Calculated properties

With r2SCAN molecular dynamics, we obtain for one impact of a neutral 6.8 eV Xe atom on bare Pt(111) (incident at 30° from the normal, on a line that passes 0.39 Å from Pt at the top and 0.99 Å from Pt 2.3 Å below the top, slab at 0 K) (remark: one trajectory, not a mean) a kinetic energy of the atoms that stay (at the run's end, after 341 fs) of 2.33 eV, a gain in potential energy (at the run's end, after 341 fs) of 1.81 eV and an energy carried off by the damping that stands for the surrounding solid (at the run's end, after 341 fs) of 0.74 eV.